Simulation summary

Compound; Space group; System; Theory; Remark; Result
Cl6KMgSb; No. 149; Ge substituting for Sb (Ge_Sb), 25% Ge-doped; r2SCAN+rVV10; -; "total magnetization of the cell 1 Bohr magnetons; maximum local spin moment 0.292 Bohr magnetons"
CCr3N; No. 63; (110) slab, 10.5 Å thick film; DFT-LDA; doubtful: it includes the strain energy of another functional's geometry; surface energy σ 3.17 J/m²
AlTi5Zn2; No. 139; (100) slab, 7.9 Å thick film; PET-MAD-S 1.6 (machine-learned potential); -; surface energy σ 2.02 J/m²
CaRuNiGa2; I-4m2; (100) surface, 8.3 Å film; r2SCAN meta-GGA; -; surface energy σ 1.57 J/m²